DFT results

According to RPA@r²SCAN, the titanium aluminum nitride TiAlN2 in Pmma, #51 has a ΔE relative to the P3m1 configuration of -55.30 meV per atom.

According to optB86b-vdW, the zirconium titanium vanadium nitride ZrTiVN3 in P-3m1, #164 (P-3m1 order with 0% unlike pairs) (remark: doubtful: it includes the strain energy of another functional's geometry) has a ΔE relative to the P3m1 configuration of 5.629 meV per atom.

At the r²SCAN-L level, the Ir-Co-Cu-Al compound IrCoCu2Al6 in P-3m1, #164 (P-3m1 order with 0% unlike pairs) (remark: doubtful: it includes the strain energy of another functional's geometry) shows a ΔE relative to the P3m1 configuration of -1.045 meV per atom.

According to MACE-MPA-0 (machine-learned potential), Nb3TiSi2Sn2 in P-3m1 (P-3m1 order with 5% unlike pairs) has a ΔE relative to the P3m1 configuration of 2.939 meV per atom.

At the optPBE-vdW level, Hf3ZrSb2As2 in P-3m1 (P-3m1 order with 5% unlike pairs) (remark: doubtful: it includes the strain energy of another functional's geometry) shows a ΔE relative to the P3m1 configuration of 1.280 meV per atom.

At the MS0 level, the zirconium niobium aluminum carbide Zr3NbAl2C2 in P-3m1, #164 (P-3m1 order with 17% unlike pairs) (remark: doubtful: it includes the strain energy of another functional's geometry) shows a ΔE relative to the P3m1 configuration of -0.048 meV per atom.

According to r²SCAN+D3(BJ), WSSe in P-3m1, #164 has a ΔE relative to the P3m1 configuration of -0.255 meV per atom.

According to r2SCAN, Hf3NbC2Si2 in P-3m1, #164 (P-3m1 order with 0% unlike pairs) (remark: doubtful) has a ΔE relative to the P3m1 configuration of -5.710 meV per atom.

At the SCAN level, Hf3TiC2S2 in P-6m2 (remark: doubtful: it includes the strain energy of another functional's geometry) shows a ΔE relative to the P3m1 configuration of 2.441 meV per atom.

At the PET-OMat-S (machine-learned potential) level, Ga2SbAs in Pmn21, #31 shows a ΔE relative to the P3m1 configuration of -9.083 meV per atom.

According to vdW-DF-cx, Ta3MoN2 in P-3m1 (P-3m1 order with 25% unlike pairs) (remark: doubtful: it includes the strain energy of another functional's geometry) has a ΔE relative to the P3m1 configuration of 0.783 meV per atom.

At the PET-OMat-S (machine-learned potential) level, Au2SnBi in P-6m2 (P-6m2 order with 100% unlike pairs) shows a ΔE relative to the P3m1 configuration of 9.146 meV per atom.

At the HISS level, the Ag-Au-Cu-In compound AgAuCu3In in P-3m1, #164 (P-3m1 order with 0% unlike pairs) (remark: doubtful: it includes the strain energy of another functional's geometry) shows a ΔE relative to the P3m1 configuration of 26.44 meV per atom.

At the PET-MAD-S 1.6 (machine-learned potential) level, the indium tin bismuth antimonide In4Sn4BiSb3 in Pm, #6 shows a ΔE relative to the P3m1 configuration of -0.481 meV per atom.

According to vdW-DF-cx, Hf3TiBi2As2 in P-3m1 (P-3m1 order with 50% unlike pairs) (remark: doubtful: it includes the strain energy of another functional's geometry) has a ΔE relative to the P3m1 configuration of 0.117 meV per atom.

According to MACE-MPA-0+D3(BJ) (machine-learned potential), Th2NAsO in P2/m, #10 has a ΔE relative to the P3m1 configuration of 2.996 meV per atom.